DFT results

At the HSE06@PBE level, an ultrathin sheet of monoclinic MoSTe (Cm, monoclinic) (thickness of 2 layers) (remark: doubtful) shows a valence band maximum below the vacuum level of 5.50 eV.